Computed values

OCH3-functionalized α-cristobalite SiO2(101) (4.9 groups/nm²), surface O atom (bonded to Si, and to Si of the adsorbate; 0.8 Å below the adsorbate-free surface's top heavy atom) beside reacted SiMe3(NMe2) (split into C3H9Si (on O) and C3H9N (with CH3 from the slab, with no bond to the surface)), adsorbed at an areal density of 0.61/nm² | r²SCAN+rVV10 (remark: other products may be lower) | bond length O-Si 1.60 Å | bond length O-Si (to the adsorbate) 1.66 Å